Sn substituting for Ni at the (110) twin boundary in MnP-type NiSi, 2.94 solute atoms per nm² by DFT-r2SCAN (remark: the solute changed the boundary's structure) -> shortest Sn-Ni distance 2.54 Å, shortest Sn-Si distance 2.82 Å, Bader charge of the Sn solute 0.47 e, expansion normal to the boundary, relative to the clean one 0.72 Å